DFT results

Task: estimate the r2SCAN meta-GGA result for interstitial Li in γ-Ca2SiO4 [Pnma].
Answer: volume that one added Li atom takes up 8.4 Å³